Simulation summary

formula; case; functional; remark; net p spin on the atom (in its PAW sphere) [electrons]
low quartz (silica); complex formed by gallium replacing silicon and the hydrogen interstitial (Ga_Si–Hᵢ), charge +1, spin 1/2, about C1 symmetry, nucleus: O with 1 Si at 1.70 Å and 1 Ga at 1.91 Å, with the most spin; DFT-HSE06; HSE06, which gave the structure, may spread the hole too far; 0.643